compound; functional; remark; result
interface of In0.5Ga0.5P with In0.5Al0.5As0.875P0.125 on GaAs(001); HSE06 + SOC; -; "Ec(In0.5Al0.5As0.875P0.125) - Ec(In0.5Ga0.5P) -0.0130 eV; Ev(In0.5Ga0.5P) - Ev(In0.5Al0.5As0.875P0.125) -0.298 eV; theoretical band gap Eg of In0.5Ga0.5P 1.94 eV; theoretical band gap Eg of In0.5Al0.5As0.875P0.125 1.63 eV"
interface of Al0.9375Ga0.0625P0.8125Sb0.1875 with Al0.6875Ga0.3125As0.4375P0.5625 on GaAs(001); HSE06 + SOC; -; "Ec(Al0.6875Ga0.3125As0.4375P0.5625) - Ec(Al0.9375Ga0.0625P0.8125Sb0.1875) 0.148 eV; Ev(Al0.9375Ga0.0625P0.8125Sb0.1875) - Ev(Al0.6875Ga0.3125As0.4375P0.5625) 0.100 eV; theoretical band gap Eg of Al0.9375Ga0.0625P0.8125Sb0.1875 1.62 eV; theoretical band gap Eg of Al0.6875Ga0.3125As0.4375P0.5625 1.87 eV"
interface of Al0.1875Ga0.8125As with In0.125Al0.125Ga0.75As0.8125Sb0.1875 on GaAs(001); HSE06 + SOC; -; "Ec(In0.125Al0.125Ga0.75As0.8125Sb0.1875) - Ec(Al0.1875Ga0.8125As) -0.0822 eV; Ev(Al0.1875Ga0.8125As) - Ev(In0.125Al0.125Ga0.75As0.8125Sb0.1875) -0.381 eV; theoretical band gap Eg of Al0.1875Ga0.8125As 1.53 eV; theoretical band gap Eg of In0.125Al0.125Ga0.75As0.8125Sb0.1875 1.07 eV"
interface of ZnSe with Cd0.3125Mg0.6875S0.9375Se0.0625 on ZnSe(001); HSE06 + SOC; -; "Ec(Cd0.3125Mg0.6875S0.9375Se0.0625) - Ec(ZnSe) 0.0129 eV; Ev(ZnSe) - Ev(Cd0.3125Mg0.6875S0.9375Se0.0625) 1.09 eV; theoretical band gap Eg of ZnSe 2.32 eV; theoretical band gap Eg of Cd0.3125Mg0.6875S0.9375Se0.0625 3.43 eV"
AlN/Al0.8125Ga0.1875N on Al0.1875Ga0.8125N(0001); HSE06 + SOC; -; "Ec(Al0.8125Ga0.1875N) - Ec(AlN) -0.359 eV; theoretical band gap Eg of AlN 5.18 eV; theoretical band gap Eg of Al0.8125Ga0.1875N 4.77 eV"
interface of Zn0.6875Cd0.3125Se with Zn0.5Mg0.5S0.9375Te0.0625 on GaAs(001); HSE06 + SOC; -; "Ec(Zn0.5Mg0.5S0.9375Te0.0625) - Ec(Zn0.6875Cd0.3125Se) 0.674 eV; Ev(Zn0.6875Cd0.3125Se) - Ev(Zn0.5Mg0.5S0.9375Te0.0625) 0.619 eV; theoretical band gap Eg of Zn0.6875Cd0.3125Se 1.89 eV; theoretical band gap Eg of Zn0.5Mg0.5S0.9375Te0.0625 3.18 eV"
CdS0.25Se0.75/MgS0.25Te0.75 on CdSe(110); HSE06 + SOC; -; "Ec(MgS0.25Te0.75) - Ec(CdS0.25Se0.75) 1.55 eV; Ev(CdS0.25Se0.75) - Ev(MgS0.25Te0.75) -0.214 eV; theoretical band gap Eg of CdS0.25Se0.75 1.45 eV; theoretical band gap Eg of MgS0.25Te0.75 2.78 eV"
interface of SrSnO3 with LaAl0.25Sc0.75O3 on LaAl0.25Sc0.75O3(001); a dielectric-dependent hybrid + SOC; this method failed a lab check: barrier for electrons; Ec(LaAl0.25Sc0.75O3) - Ec(SrSnO3) 2.47 eV
interface of GaAs0.9375Sb0.0625 with AlAs on AlAs(001); HSE06 + SOC; -; "Ec(AlAs) - Ec(GaAs0.9375Sb0.0625) 0.179 eV; Ev(GaAs0.9375Sb0.0625) - Ev(AlAs) 0.696 eV; theoretical band gap Eg of GaAs0.9375Sb0.0625 1.12 eV; theoretical band gap Eg of AlAs 1.99 eV"
interface of In0.5Ga0.5As0.8125P0.1875 with In0.75Al0.25As0.3125P0.6875 on InP(001); HSE06 + SOC; -; "Ec(In0.75Al0.25As0.3125P0.6875) - Ec(In0.5Ga0.5As0.8125P0.1875) 0.376 eV; Ev(In0.5Ga0.5As0.8125P0.1875) - Ev(In0.75Al0.25As0.3125P0.6875) 0.341 eV; theoretical band gap Eg of In0.5Ga0.5As0.8125P0.1875 0.789 eV; theoretical band gap Eg of In0.75Al0.25As0.3125P0.6875 1.51 eV"
Zn0.5625Mg0.4375S0.6875Se0.3125/Al0.3125Ga0.6875P0.6875Sb0.3125 on Ge(110); HSE06 + SOC; this method failed a lab check: barrier for electrons; Ec(Al0.3125Ga0.6875P0.6875Sb0.3125) - Ec(Zn0.5625Mg0.4375S0.6875Se0.3125) 0.142 eV
Hg0.6875Cd0.3125Te/Hg0.1875Cd0.8125Te on CdTe(001); HSE06 + SOC; -; "Ec(Hg0.1875Cd0.8125Te) - Ec(Hg0.6875Cd0.3125Te) 0.578 eV; Ev(Hg0.6875Cd0.3125Te) - Ev(Hg0.1875Cd0.8125Te) 0.236 eV; theoretical band gap Eg of Hg0.6875Cd0.3125Te 0.105 eV; theoretical band gap Eg of Hg0.1875Cd0.8125Te 0.919 eV"
interface of La0.5Bi0.5ScO3 with Ba0.5Sr0.5Hf0.25Sn0.75O3 on Ba0.5Sr0.5Hf0.25Sn0.75O3(001); a dielectric-dependent hybrid + SOC; this method failed a lab check: barrier for electrons; Ec(Ba0.5Sr0.5Hf0.25Sn0.75O3) - Ec(La0.5Bi0.5ScO3) -0.357 eV
Al0.1875Ga0.8125N/In0.125Al0.625Ga0.25N on Al0.1875Ga0.8125N(0001); HSE06 + SOC; -; "Ec(In0.125Al0.625Ga0.25N) - Ec(Al0.1875Ga0.8125N) 0.104 eV; theoretical band gap Eg of Al0.1875Ga0.8125N 3.60 eV; theoretical band gap Eg of In0.125Al0.625Ga0.25N 3.83 eV"
interface of GaAs with In0.375Ga0.625As0.3125P0.6875 on GaAs(001); HSE06 + SOC; -; "Ec(In0.375Ga0.625As0.3125P0.6875) - Ec(GaAs) 0.0482 eV; Ev(GaAs) - Ev(In0.375Ga0.625As0.3125P0.6875) 0.258 eV; theoretical band gap Eg of GaAs 1.30 eV; theoretical band gap Eg of In0.375Ga0.625As0.3125P0.6875 1.61 eV"
interface of AlSb with GaP0.1875Sb0.8125 on GaSb(001); HSE06 + SOC; -; "Ec(GaP0.1875Sb0.8125) - Ec(AlSb) -0.594 eV; Ev(AlSb) - Ev(GaP0.1875Sb0.8125) -0.400 eV; theoretical band gap Eg of AlSb 1.46 eV; theoretical band gap Eg of GaP0.1875Sb0.8125 0.463 eV"
interface of ZnO with Mg0.25Zn0.75O on Al0.375Ga0.625N(10−10); HSE06 + SOC; -; "Ec(Mg0.25Zn0.75O) - Ec(ZnO) 0.309 eV; theoretical band gap Eg of ZnO 2.49 eV; theoretical band gap Eg of Mg0.25Zn0.75O 3.05 eV"
interface of InAs with GaP0.0625Sb0.9375 on InAs(001); HSE06 + SOC; -; "Ec(GaP0.0625Sb0.9375) - Ec(InAs) 0.829 eV; Ev(InAs) - Ev(GaP0.0625Sb0.9375) -0.550 eV; theoretical band gap Eg of InAs 0.300 eV; theoretical band gap Eg of GaP0.0625Sb0.9375 0.579 eV"
Ge/Si0.0625Ge0.9375 on Si(001); HSE06 + SOC; -; "Ec(Si0.0625Ge0.9375) - Ec(Ge) -0.0334 eV; Ev(Ge) - Ev(Si0.0625Ge0.9375) 0.0769 eV; theoretical band gap Eg of Ge 0.455 eV; theoretical band gap Eg of Si0.0625Ge0.9375 0.498 eV"
interface of Si0.9375Ge0.0625 with Si0.3125Ge0.6875 on Si(001); HSE06 + SOC; -; "Ec(Si0.3125Ge0.6875) - Ec(Si0.9375Ge0.0625) 0.229 eV; Ev(Si0.9375Ge0.0625) - Ev(Si0.3125Ge0.6875) -0.651 eV; theoretical band gap Eg of Si0.9375Ge0.0625 1.07 eV; theoretical band gap Eg of Si0.3125Ge0.6875 0.651 eV"
interface of Al0.6875Ga0.3125As0.6875P0.3125 with GaAs on GaAs(110); HSE06 + SOC; -; "Ec(GaAs) - Ec(Al0.6875Ga0.3125As0.6875P0.3125) -0.154 eV; Ev(Al0.6875Ga0.3125As0.6875P0.3125) - Ev(GaAs) -0.503 eV; theoretical band gap Eg of Al0.6875Ga0.3125As0.6875P0.3125 1.96 eV; theoretical band gap Eg of GaAs 1.30 eV"
interface of β-Al0.25Ga1.75O3 with β-Al0.75Ga1.25O3 on β-Ga2O3(010); a dielectric-dependent hybrid + SOC; -; "Ec(β-Al0.75Ga1.25O3) - Ec(β-Al0.25Ga1.75O3) 0.523 eV; theoretical band gap Eg of β-Al0.25Ga1.75O3 5.24 eV; theoretical band gap Eg of β-Al0.75Ga1.25O3 5.78 eV"
interface of Al0.625Ga0.375N with AlN on AlN(0001); HSE06 + SOC; -; "Ec(AlN) - Ec(Al0.625Ga0.375N) 0.644 eV; theoretical band gap Eg of Al0.625Ga0.375N 4.69 eV; theoretical band gap Eg of AlN 5.64 eV"
interface of SrZrO3 with Ba0.5Pb0.5ZrO3 on PbSnO3(001); a dielectric-dependent hybrid + SOC; this method failed a lab check: barrier for electrons; Ec(Ba0.5Pb0.5ZrO3) - Ec(SrZrO3) -0.894 eV